First-principles data

When the (101̄1) face of Ag₂(NO₃)F in P6̄m2 is calculated with r2SCAN (remark: perhaps lowered by a distortion), the surface energy is 0.04 J m⁻². When the (100) surface of BaZrO3 in I4/mcm is calculated with r2SCAN, the surface energy is 1.32 J m⁻².